Simulation summary

YCo4Ni (P-6m2), +4.5% shear strain between [11-20] and [0001] | DFT (PBE) | net spin moment: 0.98 Bohr magnetons per atom
ordered Mg0.75Zn0.25O (Pm-3m), -0.8% biaxial strain in the (001) plane | DFT (LDA) | volume per atom: 9.2 Å3/atom
Cs2PbSnCl6 (P4/mmm) | DFT (PBEsol) | electron effective mass m*: 0.24 m0
AlGaNP (P3m1), at 1.5 GPa | DFT (PBEsol) | volume per atom: 15.3 Å3/atom
VNb4C5 (R-3m), +2% biaxial strain in the (11-20) plane, other dimensions held | RPBE | electronic density of states near the Fermi level (within about 0.2 eV): 0.443 states/eV per atom
wurtzite AlSb | DFT (PBE) (remark: doubtful) | ε(0): 13.0; vs experiment: AlSb (zincblende, F-43m): static permittivity = 11
Hf3PbSe8 (Cmmm), +1.5% uniaxial strain along [010], other dimensions held | RPBE (remark: doubtful) | electronic density of states near the Fermi level (within about 0.4 eV): 0.443 states/eV per atom
Au3Cu3Sn2 (Amm2), -4.5% uniaxial strain along [010] | DFT (PBEsol) | volume per atom: 16.4 Å3/atom